DFT results

According to transition-state theory on rev-vdW-DF2//r2SCAN+rVV10, MoO2Br2 adsorbed on a full inhibitor layer of bis(dimethylamino)dimethylsilane (bound by SiMe2(NMe2)2 → SiC6H17N2* + ½ H2; 2.0 per nm²) on clean Mo(110) (1.54 nm² cell) (remark: not checked against measurements; it binds more strongly between the inhibitors; the adsorbed precursor is ionized, so this holds only at about one per cell; with estimated vibrations) has a kB T² d ln k_des/dT for molecular desorption at 400 °C of 1.10 eV, a log10[k_des,mol (s⁻¹)] at 250 °C of 6.4, a log10[k_des,mol (s⁻¹)] at 400 °C of 8.8 and a log10[k_des,mol (s⁻¹)] at 550 °C of 10.3.